{"formula": "wurtzite GaN", "sg": "P63mc", "case": "Fe on Ga's site next to interstitial N, charge +1, spin 5/2, about C1 symmetry, nucleus: Ga with 4 N at 1.89 to 1.91 Å, 3.63 Å from the atom with the most spin", "xc": "r²SCAN on HSE06 geometries", "remark": "a state with opposed spins is lower; not HSE06's ground state; the isotropic part lacks core polarization; in a test radical the isotropic part was over 25% off the all-electron value", "⁶⁹Ga isotropic hyperfine coupling [MHz]": -10.1, "dipolar hyperfine coupling T(⁶⁹Ga) (A∥ = A_iso + 2T) [MHz]": -1.12}